Simulation summary

r²SCAN + Landauer transport run on fluorite CoSi2 Σ11 (113)[1-10] STGB containing Cu substituted for Si, 2.13 at/nm² of solute (remark: this method missed its lab check on pure metals' clean boundaries; may not be converged) finished: added area-specific resistance vs. the undoped boundary = -0.34 fΩ m², RA product = 1.64 fΩ m², electron reflection coefficient R (mean) = 56.8 %, G/A (Landauer) = 0.3461 ×10¹⁵ S/m²
scalar-relativistic r²SCAN run on neutral Tl atom interacting with a neutral Bi atom in vacuum, lowest state found, referenced to the free atoms (remark: not checked against measurements; lacks spin-orbit coupling, which matters here) finished: interaction energy at a separation of 1.2 Å = 182.2 eV, interaction energy at a separation of 1.3 Å = 118.1 eV, interaction energy at a separation of 1.4 Å = 76.89 eV, interaction energy at a separation of 1.5 Å = 50.21 eV, interaction energy at a separation of 1.6 Å = 32.75 eV, interaction energy at a separation of 1.8 Å = 13.64 eV
r²SCAN+rVV10 run on HNMe2 adsorbed on amorphous SiO2 with 4.1 Si-CH3 per nm², molecular adsorption, coverage 0.69 nm⁻² (remark: one small patch, and a learned potential made the glass) finished: surface distortion energy = 0.02 eV, adsorbate deformation energy = 0.01 eV, interaction energy between the distorted adsorbate and distorted surface = -0.54 eV, nonlocal dispersion contribution to the adsorption energy = -0.30 eV
HSE run on monoclinic HfO2 in P21/c, interstitial Ag (remark: a further charge may be stable; a lower state may be missing; the carriers may be the host's own; this method missed its lab check) finished: max. stable charge state q = 3 e